## monoclinic HfO2 [P2_1/c], sulfur on the oxygen site paired with strontium on the hafnium site, charge -1, spin 1/2, on the O site with 3 Hf at a mean 2.08 Å, about C1 symmetry, nucleus: Hf with 7 O at 2.06 to 2.25 Å and 1 S at 2.73 Å, 2.73 Å from the atom with the most spin
PBEsol on HSE06 geometries results
remark: this charge is never the stable one
net spin on the atom (in its Voronoi cell): -0.004 electrons

## cubic Y2O3, scandium on the yttrium site, charge +1, spin 1/2, on the Y site with 6 O at a mean 2.28 Å, about C1 symmetry, nucleus: Y with 6 O at 2.22 to 2.34 Å, 2.34 Å from the atom with the most spin
hybrid DFT (HSE06) results
net spin on the atom (in its Voronoi cell): -0.011 electrons
net s spin on the atom (in its PAW sphere): -0.002 electrons
net p spin on the atom (in its PAW sphere): -0.005 electrons
net d spin on the atom (in its PAW sphere): -0.012 electrons
net f spin on the atom (in its PAW sphere): 0.001 electrons

## tetragonal SrTiO3 [I4/mcm], Ru on Ti's site, charge +1, spin 3/2, about C1 symmetry, nucleus: Ti with 6 O at 1.87 to 2.04 Å, 3.93 Å from the atom with the most spin, mean of 3 alike
PBEsol on HSE06 geometries results
remark: some of the distortion may be the host's own
net spin on the atom (in its Voronoi cell): 0.011 electrons

## Si, interstitial cobalt atom, charge 0, spin 1/2, about D3d symmetry, nucleus: Si with 4 Si at 2.36 Å, 5.9 Å from the atom with the most spin, mean of 12 alike
hybrid DFT (HSE06) results
remark: not HSE06's ground state
net spin on the atom (in its Voronoi cell): -0.002 electrons
net s spin on the atom (in its PAW sphere): -0.001 electrons

## 3C-SiC, phosphorus on the silicon site paired with an interstitial hydrogen atom, 3C polytype, charge +1, spin 1/2, about C3v symmetry, nucleus: Si with 4 C at 1.87 to 1.92 Å, 3.15 Å from the atom with the most spin, mean of 6 alike
DD-PBE0 on HSE06 geometries results
remark: this charge is never the stable one
net spin on the atom (in its Voronoi cell): 0.013 electrons

## GaP, nitrogen on the phosphorus site paired with a vacant gallium site, charge -1, spin 1, about C3v symmetry, nucleus: P with 4 Ga at 2.36 to 2.39 Å, 3.93 Å from the atom with the most spin, mean of 6 alike
DD-PBE0 on HSE06 geometries results
net spin on the atom (in its Voronoi cell): 0.040 electrons

## C [Fd-3m], substitutional mercury atom, charge +1, spin 3/2, about Td symmetry, nucleus: C with 4 C at 1.54 to 1.56 Å, 2.56 Å from the atom with the most spin, mean of 12 alike
r2SCAN on HSE06 geometries results
net spin on the atom (in its Voronoi cell): 0.016 electrons

## zircon-type HfSiO4, titanium on the hafnium site paired with a vacant hafnium site, charge -1, spin 1/2, about C1 symmetry, nucleus: Si with 4 O at 1.63 Å, 3.41 Å from the atom with the most spin
PBEsol on HSE06 geometries results
remark: this charge is never the stable one
net spin on the atom (in its Voronoi cell): 0.000 electrons

## InP, sulfur on the phosphorus site paired with a vacant indium site, charge 0, spin 1, about Cs symmetry, nucleus: P with 4 In at 2.56 to 2.57 Å, 4.07 Å from the atom with the most spin, mean of 2 alike
r2SCAN on HSE06 geometries results
remark: the ground state is unsure
net spin on the atom (in its Voronoi cell): 0.046 electrons

## zincblende Si0.5Ge0.5, rhenium on the silicon site, an ordered alloy, charge +1, spin 1, about Td symmetry, nucleus: Re with 4 Ge at 2.46 Å, part of the defect and with the most spin
hybrid DFT (HSE06) results
remark: a mean over unlike nuclei or directions
net spin on the atom (in its Voronoi cell): 1.903 electrons
net s spin on the atom (in its PAW sphere): 0.031 electrons
net p spin on the atom (in its PAW sphere): 0.005 electrons
net d spin on the atom (in its PAW sphere): 1.662 electrons

## MgO, aluminum on the magnesium site paired with titanium on the magnesium site, charge +1, spin 1, about C2v symmetry, nucleus: Ti with 6 O at 2.14 to 2.17 Å, part of the defect and with the most spin
PBEsol on HSE06 geometries results
net spin on the atom (in its Voronoi cell): 1.557 electrons

## alpha-quartz SiO2 [P3221], interstitial Ir, charge +2, spin 1/2, about C1 symmetry, nucleus: Si with 4 O at 1.58 to 1.68 Å, 2.94 Å from the atom with the most spin
hybrid DFT (HSE06) results
net spin on the atom (in its Voronoi cell): 0.000 electrons

## GaN, cadmium on the gallium site paired with cadmium on the gallium site, charge -1, spin 1/2, about Cs symmetry, nucleus: Cd with 4 N at 2.15 to 2.19 Å, part of the defect, 2.19 Å from the atom with the most spin, the higher in isotropic coupling's size of 2 such
DD-PBE0 on HSE06 geometries results
net spin on the atom (in its Voronoi cell): 0.032 electrons

## baddeleyite (ZrO2), selenium on the oxygen site, charge -1, spin 1/2, on the O site with 3 Zr at a mean 2.09 Å, about C1 symmetry, nucleus: Zr with 7 O at 2.06 to 2.31 Å, 5.59 Å from the atom with the most spin
PBEsol on HSE06 geometries results
net spin on the atom (in its Voronoi cell): 0.008 electrons

## Ge, interstitial hydrogen atom, at the measured lattice, charge 0, spin 1/2, about D3d symmetry, nucleus: Ge with 1 H at 1.68 Å and 3 Ge at 2.41 to 2.42 Å, with the most spin, mean of 2 alike
DD-PBE0 on HSE06 geometries results
remark: this charge is never the stable one; probably depends on the cell's size
net spin on the atom (in its Voronoi cell): 0.066 electrons

## alpha-Al2O3 [R-3c], molybdenum on the aluminum site, charge -1, spin 1, about C3 symmetry, nucleus: Mo with 6 O at 2.10 to 2.12 Å, part of the defect and with the most spin
DD-PBE0 on HSE06 geometries results
net spin on the atom (in its Voronoi cell): 1.604 electrons